Al₃InAsBi₃ (Pmm2) by N12 -> ΔE_mix vs. Pmm2 Al₄AsBi₃ and Pmm2 In₄AsBi₃ 6.182 meV per atom